Calculated properties

## NH4Mo3S6·NH3 (P1), (001) surface
r2SCAN+rVV10 results
surface energy: 0.30 J m-2

## Y2HfTa2Ge4 (P2_1/c)
r²SCAN results
average vacancy-set energy: 2.41 eV

## AcSi3 (R-3m)
r²SCAN results
shear modulus of elasticity: 35 GPa
Young's modulus of elasticity: 91 GPa

## Mg2Sn5Te8 (R-3m)
r²SCAN results
remark: the magnetic order is undecided
total magnetic moment per atom: 0.02 μ_B/atom